| crystal | symmetry | method | remark | result |
|---|---|---|---|---|
| ErCo3Si2 | Imma | r2SCAN | - | (ρλ)_max (worst transport axis) 43.8 ×10⁻¹⁶ Ω m² |
| orthorhombic C<sub>6</sub>H<sub>6</sub>CrN<sub>4</sub>S<sub>2</sub> | P2<sub>1</sub>2<sub>1</sub>2<sub>1</sub> | HSE06 | - | theoretical smallest direct band-gap energy E<sub>g</sub>,dir 3.08 eV |
| Ba2PdAuAl6 | R-3m | r2SCAN | - | theoretical electronic band gap 0.0 eV |
| rhombohedral RuRh<sub>2</sub>Pt | R-3m | r2SCAN | - | D(E<sub>F</sub>) with spin-orbit interaction 0.94 per eV per atom; cohesive energy E<sub>c</sub> including the spin-orbit interaction 5.46 eV/atom |
| V2Mo2C3 | C2/m | r2SCAN | - | average volume per atom 11 Å³ per atom |
| FePa4O10 | I4/m | r2SCAN | - | magnetic moment per atom 0.1 μB/atom |
| trigonal RbMnGaF<sub>6</sub> | P312 | HSE06 | - | highest Mn on-site moment magnitude within atom-centered spheres 4.29 μ_B |
| monoclinic Sr<sub>2</sub>CaF<sub>7</sub> | C2/m | r2SCAN | - | density ρ 4.10 g cm⁻³ |
| tetragonal HfTi<sub>2</sub>In | P4/mmm | r2SCAN | metallic, and in good metals electrons carry most of the heat | ratio of bulk modulus to shear modulus 1.76; longitudinal wave velocity 4.64 km s⁻¹; transverse sound velocity 2.64 km s⁻¹; average sound velocity 2.93 km s⁻¹; θ<sub>D</sub> 325 K; κ<sub>min</sub> 0.76 W/m·K |
| orthorhombic Na<sub>5</sub>Br<sub>4</sub>Cl | Immm | r2SCAN with spin–orbit coupling | - | magnitude of the valence-band spin splitting 0.00 meV; spin-splitting coefficient α<sub>VB</sub> 0.00 eV Å; spin splitting of the conduction band 0.00 meV; k-linear conduction-band spin-splitting coefficient 0.00 eV Å |
| orthorhombic Nb<sub>3</sub>AlN | Cmcm | r2SCAN | - | (ρλ)_max (worst transport axis) 21.5 ×10⁻¹⁶ Ω m² |
| monoclinic Ni<sub>7</sub>Ge<sub>8</sub> | P2/m | r2SCAN | - | (ρλ)_max (worst transport axis) 43.5 ×10⁻¹⁶ Ω m² |
| RbLaPo2 | R-3m | r2SCAN+rVV10 | - | number of electrons in occupied 6p states per Po atom 4.8; occupied Po 6p band center relative to the valence band maximum -1.26 eV |
| orthorhombic Tb<sub>2</sub>NpN<sub>4</sub> | Pbam | r2SCAN shifted to the HSE06 gap | 4f levels left out | theoretical absorption edge offset above E<sub>g</sub> 0.69 eV; absorption threshold for vertical transitions at α = 10 μm⁻¹ 3.53 eV; direct-transition absorption coefficient α(589 nm) 0.00 per μm; limiting efficiency of a 0.5-micrometre-thick solar cell based on the direct absorption spectrum 5.4 % |
| Pd8Sn2Sb | Immm | r2SCAN | - | D(E<sub>F</sub>) with spin-orbit interaction 0.39 per eV per atom |
| Nb2OsB2 | P4/mnc | r2SCAN | - | magnitude of C<sub>Q</sub>(B) 0.286 MHz; highest NQR transition frequency for B 0.143 MHz |
| hexagonal HfZr<sub>2</sub>B<sub>6</sub> | P6/mmm | r2SCAN | - | D(E<sub>F</sub>) with spin-orbit interaction 0.08 per eV per atom; cohesive energy E<sub>c</sub> including the spin-orbit interaction 7.10 eV/atom |
| rhombohedral LaZr<sub>2</sub>Zn<sub>9</sub> | R-3m | r2SCAN | - | enthalpy of formation -0.4 eV/atom |
| hexagonal Sc<sub>3</sub>PdAu<sub>2</sub>In<sub>3</sub> | P-62m | r2SCAN | metallic, and in good metals electrons carry most of the heat | ratio of bulk modulus to shear modulus 2.13; longitudinal wave velocity 4.33 km s⁻¹; transverse sound velocity 2.33 km s⁻¹; average sound velocity 2.60 km s⁻¹; θ<sub>D</sub> 285 K; κ<sub>min</sub> 0.68 W/m·K |
| monoclinic Pd<sub>8</sub>Si<sub>2</sub>Bi | C2/m | r2SCAN | - | DOS at E<sub>F</sub> 0.38 per eV per atom |
| cubic Laves phase LuAl<sub>2</sub> | Fd-3m | r2SCAN | - | Lu 5d partial density of states at the Fermi level per eV per Lu atom 0.95; Lu 4f partial density of states at the Fermi level per eV per Lu atom 0.003; Al 3p partial density of states at the Fermi level per eV per Al atom 0.28 |
| triclinic Li<sub>2</sub>MgFeF<sub>6</sub> | P1 | r2SCAN+U | - | magnitude of the VBM offset between spin channels 1.91 eV |
| orthorhombic Ge<sub>2</sub>ON<sub>2</sub> | Cmc2<sub>1</sub> | r2SCAN | - | electron effective mass along c 0.29 mₑ; electron m* (∥ b) 0.35 mₑ; electron effective mass m<sub>e</sub>* along the a direction 0.36 mₑ |
| rhombohedral La<sub>8</sub>PdAs<sub>3</sub>Te<sub>4</sub> | R-3m | r2SCAN+rVV10 | - | band center ε_4s − E<sub>F</sub> of occupied As states -10.51 eV; number of electrons in occupied 4p states per As atom 3.8; band center ε_4p − E<sub>F</sub> of occupied As states -2.52 eV; number of electrons in occupied 5s states per Te atom 1.6; band center ε_5s − E<sub>F</sub> of occupied Te states -11.86 eV; number of electrons in occupied 5p states per Te atom 4.4 |